Simulation summary

DD-PBE0 on HSE06 geometries predicts that a nearest-neighbor V$_\text{O}$–V$_\text{O}$ pair in o-hafnium oxide (Pca2$_{1}$) (charge -1, spin 1/2, on the O site with 4 Hf at a mean 2.18 Å and the O site with 4 Hf at a mean 2.18 Å, about C1 symmetry, nucleus: Hf with 6 O at 2.03 to 2.20 Å, 3.32 Å from the atom with the most spin) (remark: hardly checked against measurements for such a metal; this charge is never the stable one; the electron may be partly the host's own; the orbital term is left out, and may be large; the isotropic part lacks core polarization) has an isotropic hyperfine coupling constant of ¹⁷⁷Hf of 17.2 MHz and a ¹⁷⁷Hf dipolar HFC A$_{dip}$ (A∥ = A$_{iso}$ + 2A_dip) of 2.00 MHz.